DFT-PBE predicts that CoAg2Al5 in P-3m1, trigonal (uniaxial strain ∥ [0001]: +0.8%) has a magnetic moment of 0.08 μB/atom.
PBE+U gives Mn2Bi2Rh2O9 in Pbam, orthorhombic a magnetic moment of 0.66 μB/atom.
PBE+U predicts that V2InSbO6 in P1, triclinic has a magnetic moment of 0.00 μB/atom.
DFT-PBE predicts that Co22B6Sb in Fm-3m has a magnetic moment of 0.89 μB/atom.